Calculated properties

La2(HPO3)3·2H2O (P-1)
functional: r2SCAN
elastic constant (C45): 2.4 GPa
elastic constant (C46): 3.3 GPa
elastic constant (C56): -2.1 GPa

LaSiP3 (P21/c)
functional: r2SCAN
elastic constant (C44): 32.1 GPa
elastic constant (C55): 50.9 GPa
elastic constant (C66): 40.9 GPa
elastic constant (C15): -2.2 GPa
elastic constant (C25): 1.0 GPa
elastic constant (C35): -3.5 GPa

Ti8C4Bi (C2/m)
functional: r2SCAN
elastic constant (C11): 267 GPa
elastic constant (C12): 77.5 GPa
elastic constant (C13): 96.0 GPa
elastic constant (C22): 335 GPa
elastic constant (C23): 75.2 GPa
elastic constant (C33): 265 GPa

SnAl2GaSe6 (C2/c)
functional: r2SCAN+rVV10
elastic constant (C44): 15.7 GPa
elastic constant (C55): 13.4 GPa
elastic constant (C66): 7.8 GPa
elastic constant (C15): -1.8 GPa
elastic constant (C25): -4.7 GPa
elastic constant (C35): -11.7 GPa

Pd4Mg3Y (P4/mmm)
functional: r2SCAN
elastic constant (C11): 159 GPa
elastic constant (C12): 62.4 GPa
elastic constant (C13): 74.5 GPa
elastic constant (C33): 151 GPa
elastic constant (C44): 45.3 GPa
elastic constant (C66): 13.7 GPa

Sr8Rh2P (C2/m)
functional: r2SCAN
elastic constant (C46): 3.2 GPa

Na3Fe(PO4)2 (C2/c)
functional: r2SCAN+U
elastic constant (C44): 50.4 GPa
elastic constant (C55): 34.0 GPa
elastic constant (C66): 50.1 GPa
elastic constant (C15): 18.4 GPa
elastic constant (C25): -2.4 GPa
elastic constant (C35): 4.7 GPa

Li5AuO4 (C2/m)
functional: r2SCAN
elastic constant (C44): 54.2 GPa
elastic constant (C55): 71.9 GPa
elastic constant (C66): 39.6 GPa
elastic constant (C15): 14.9 GPa
elastic constant (C25): 6.5 GPa
elastic constant (C35): 29.1 GPa